Within r2SCAN+rVV10, a (1 0 0) slab of Pt6Ni2Al in C2/m, No. 12 (8.1 Å thick film) (remark: doubtful: it includes the strain energy of another functional's geometry) is found to have a specific surface energy of 2.55 J/m^2.
A (0 1 0) slab of Co2Pt6Ni in Fmmm, No. 69 (11.2 Å thick film) was studied in BEEF-vdW, where its net magnetic moment μ equals 0.77 Bohr magnetons per atom.
A (10-10) slab of Sc3RuCo2Sn3 in P-62m, No. 189 (12.8 Å thick film) was studied in r²SCAN, where its net magnetic moment μ equals 0.02 Bohr magnetons per atom.
A substitutional chlorine impurity at the selenium site in BaLaCuS2Se in Cmcm, No. 63 (1/6 substitution) was studied in PBEsol, where its substitution energy equals 0.18 eV.